First-principles data

* Rb5ScO4 in Pmmn: r²SCAN DOS effective mass m$_{d}$* of the conduction band 0.52 mₑ, effective conduction band density of states (300 K) 9.5e+18 cm^-3, energy difference between the first and second conduction bands 1.25 eV, hole mass 4.8 mₑ, hole density-of-states effective mass 5.2 mₑ, effective DOS N$_{v}$ (T = 300 K) 3e+20 cm^-3
* orthorhombic LiNi$_{2}$O$_{4}$ in #74: r²SCAN+U DOS effective mass m$_{d}$* of the conduction band 3.9 mₑ, effective conduction band density of states (300 K) 1.9e+20 cm^-3, gap to the next-higher conduction band in the same spin channel 0.00 eV, energy distance to the bottom of the conduction band of opposite spin 0.11 eV, hole mass 2.1 mₑ, hole density-of-states effective mass 1.6 mₑ
* monoclinic Na$_{4}$Ga$_{2}$S$_{5}$ in #14: r²SCAN DOS effective mass m$_{d}$* of the conduction band 0.32 mₑ, effective conduction band density of states (300 K) 4.5e+18 cm^-3, energy difference between the first and second conduction bands 0.20 eV, hole mass 1.6 mₑ, hole density-of-states effective mass 1.9 mₑ, effective DOS N$_{v}$ (T = 300 K) 6.7e+19 cm^-3
* orthorhombic GdCrS$_{3}$ in #62: r²SCAN DOS effective mass m$_{d}$* of the conduction band 0.56 mₑ, effective conduction band density of states (300 K) 1.1e+19 cm^-3, gap to the next-higher conduction band in the same spin channel 0.38 eV, hole mass 0.58 mₑ, hole density-of-states effective mass 0.68 mₑ, effective DOS N$_{v}$ (T = 300 K) 1.4e+19 cm^-3